the reaction Ti(CH3CH(CH3)O)2N* → Ti(CH3CH(CH3)O)2* + N* on N/Ti-terminated TiN(100) by rev-vdW-DF2 -> r(Ti···N) of the scissile bond in the transition structure 2.69 Å, rigid-slab imaginary frequency at the first-order saddle point, given as a positive number 79 1/cm, Bader charge on the adsorbate in the transition state (net) -0.66 e, zero-point vibrational energy correction to the forward reaction barrier -0.03 eV